DFT results

At the PBEsol level, the point defect Sb_{C} in 4H-SiC in No. 186 (4H polytype, C(h) site, neutral charge state, 1 unpaired electron) (remark: from a small supercell, whose images affect the defect strongly) shows a Sb-Si bond length (2 nearest Si atoms) of 2.31 Å and a distance from Sb to each of its 3rd to 4th closest Si neighbors of 2.33 Å.
According to HSE06, the point defect Sb_{Ge} in zinc-blende Ge0.5Si0.5 (modeled as ordered, charge state q = +1) has a Sb-Si bond length (4 nearest Si atoms) of 2.56 Å and a Sb–Si stretching force constant for the 4 nearest Si neighbors of 7.4 eV/Å².